* amorphous HfO2 surface with 6.7 F atoms per nm², reaction MoO2Cl2 → MoO2Cl* + Cl* at a full inhibitor layer of (dimethylamino)trimethylsilane (bound by SiMe3(NMe2) + F* → C2H6N* + SiC3H9F; 2.5 per nm²), 1.19 nm² surface unit cell: r2SCAN+rVV10 (remark: not checked against measurements; one patch of a glass that a learned potential made; the slab has a lower form) energy of the adsorbed products relative to the separated reactants -1.30 eV